With PET-OMAD-S (machine-learned potential), we obtain for In2Ga5P7 (R3m, rhombohedral) (+3% uniaxial strain along [0001]) a strain energy Es of 7.675 meV/atom and a uniaxial normal stress (compression negative) of 3.833 GPa.
With HSE06 hybrid DFT, we obtain for In6Al2P3As5 (R3m) (remark: doubtful: it includes the strain energy of another functional's geometry) an E_f of -0.4 eV per atom.
With DFT (PBEsol), we obtain for SrNiAgSi (R3m, rhombohedral) (on the lattice of SrNiCuSi) a calculated band gap of 0.0 eV.
Calculations on CaMgCo2Si2 (P-3m1, trigonal) (at 9 GPa) with SCAN+rVV10 yield a net magnetization of 0.2 Bohr magnetons per atom.